{"compound": "MgBrI", "space_group": "P3m1", "method": "PBE+D3(BJ)", "lattice constant a [Å]": 3.986, "lattice constant c [Å]": 6.528, "density [g/cm³]": 4.274, "mean distance to the nearest neighbour [Å]": 2.771, "mean spacing of the layers [Å]": 6.528}
{"compound": "alpha-cristobalite GeO2", "space_group": "P41212", "system": "Sb substituting for Ge, 1 in 8", "method": "mBJ", "calculated gap between filled and empty levels [eV]": 2.107}
{"compound": "NbWVTiO8", "space_group": "No. 47", "method": "SevenNet-l3i5 (machine-learned potential)", "remark": "doubtful: it relaxed to a cell whose proportions differ from the given one's by over 8%", "shear modulus (Hill average) [GPa]": 62.57, "Young's modulus (Hill average) [GPa]": 170.6, "highest zone-centre vibration of the computed cell [cm⁻¹]": 691.8, "energy of mixing from TiW2NbO8 and TiV2NbO8 in the Pmmm structure [meV/atom]": -46.61, "Poisson's ratio (Hill average)": 0.363, "longitudinal speed of sound in a polycrystal [km/s]": 6.958}
{"compound": "NiPdSi2", "space_group": "No. 31", "method": "DFT-LDA", "energy of formation [eV/atom]": -0.56}
{"compound": "rock-salt RbH", "space_group": "No. 225", "method": "DFT (PBEsol)", "static permittivity": 8.4}
{"compound": "Al2CuIr", "space_group": "No. 123", "system": "(110) slab, 12.6 Å thick layer", "method": "DFT-LDA", "remark": "doubtful", "density of states within about 0.2 eV of the Fermi level [states/eV per atom]": 0.361}
{"compound": "In2Sb2TeSe5", "system": "freestanding sheet", "method": "DFT (PBEsol)", "remark": "doubtful", "electron affinity [eV]": 5.06}
{"compound": "ordered PtGe0.5Si0.5", "space_group": "No. 11", "system": "(010) slab, 5.5 Å thick layer", "method": "RPBE", "work function [eV]": 4.49}